1. Ba5SrC12O12N12 (space group R-3, no. 148): r2SCAN+rVV10 average volume per atom 13 Å^3/atom
2. As2O (space group Pmn21, no. 31): rev-vdW-DF2 net magnetic moment μ 0.0 μ_B/atom
3. La6MoO12 (space group R-3, no. 148), temperature: 300: Boltzmann equation in PET-MAD, on a structure that the potential relaxed and DFT didn't coherence fraction κC/κL at 300 K (MLIP, BTE) 22 %, 4-phonon scattering normalised by total scattering for heat-transporting modes at 300 K (phonon Boltzmann equation, MLFF) 5 %, Λ50 at 300 K (phonon BTE, MLIP) 28.8 nm
4. CsIn(CO3)2 (space group R-3, no. 148): HSE06 high-frequency dielectric constant ε∞ 2.53, lowest optical phonon frequency at Γ 57 cm^-1, highest zone-centre vibrational frequency including the LO shift 1589 cm^-1